Simulation summary

According to r2SCAN+rVV10, a film of YN(100) (Fm3̄m) on Al₂O₃(0001) (R3̄c), coincidence cell 2 has a work of separation of 1.86 J/m², a shortest distance across of 1.86 Å and an interface dipole of 0.116 eV. At the r2SCAN+rVV10 with HSE06 band edges level, P21/m V2O5(001) on P63mc CdS(10-10) shows a valence offset (film less substrate) of -2.12 eV and a conduction offset (film less substrate) of -1.47 eV. According to r2SCAN+rVV10, P-3m1 Ni2In3(01-11) on Fm-3m Au(100), fit 3 has a work of separation of 2.22 J/m², a shortest distance across of 2.54 Å and a contact potential of -0.882 eV. According to DFT (r2SCAN), Hf₃AlC₂ MAX phase has a bulk modulus of 165 GPa. According to HSE06 + spin-orbit coupling, the junction between In₀.₁₂₅Al₀.₁₂₅Ga₀.₇₅Sb and AlAs₀.₁₂₅Sb₀.₈₇₅ grown on GaSb(001) has an electron barrier from the first layer into the second of 0.376 eV, a hole barrier from the first layer into the second of 0.498 eV, a theoretical first layer's gap of 0.634 eV and a theoretical second layer's gap of 1.51 eV. At the r2SCAN+rVV10 with HSE06 band edges level, P63/mmc BN(0001) on P63/mmc SrAgP(0001) shows a valence offset (film less substrate) of -5.37 eV and a conduction offset (film less substrate) of -0.799 eV. At the r2SCAN+rVV10 level, P-3m1 Ta2C(10-10) on Fm-3m LaP(100) shows a shortest distance across of 2.50 Å and an interface dipole of 0.802 eV. According to DFT (r2SCAN), ZrMoP (P-62m) has a work of adhesion to Zn(0001) by r2SCAN of 2.05 J/m² and a wetting ratio with Zn(0001) by r2SCAN of 2.639. At the r2SCAN+rVV10 with HSE06 band edges level, the InSb(111)A (F4̄3m)/RhF₃(0001) (R3̄c) heterojunction shows a valence offset (film less substrate) of 1.62 eV and a conduction offset (film less substrate) of -1.50 eV. At the r2SCAN+rVV10 level, a film of HfH₂(101) (I4/mmm) on ZrH₂(101) (I4/mmm) shows a work of separation of 3.24 J/m², a shortest distance across of 2.03 Å and a contact potential of -0.118 eV. According to r2SCAN+rVV10, a film of FeCo(110) (Pm3̄m) on Lu₂O₃(110) (Ia3̄) has a shortest distance across of 1.96 Å and an interface dipole of 2.39 eV. According to r2SCAN+rVV10, a film of V₃B₂(100) (P4/mbm) on NiSi(001) (Pnma) has a work of separation of 4.57 J/m², a shortest distance across of 1.99 Å and a contact potential of -1.03 eV. According to a dielectric-dependent hybrid + spin-orbit coupling, the junction between Sr₀.₅Pb₀.₅Sn₀.₅Ti₀.₅O₃ and Ba₀.₅Sr₀.₅TiO₃ grown on K₀.₅Ag₀.₅NbO₃(001) has a hole barrier from the first layer into the second of 0.455 eV, a theoretical first layer's gap of 3.84 eV and a theoretical second layer's gap of 3.27 eV. At the r2SCAN+rVV10 level, a film of PrOI(001) (P4/nmm) on PdP₂O₆(010) (Pmna) shows a shortest distance across of 3.02 Å. According to r2SCAN+rVV10 with HSE06 band edges, F-43m GaAs(111)B on R-3m TlBiTe2(0001) has a valence offset (film less substrate) of 0.245 eV and a conduction offset (film less substrate) of 1.35 eV. At the r2SCAN+rVV10 with HSE06 band edges level, the Cr(110)–Y₂O₃(110) interface shows an electron barrier of 1.46 eV.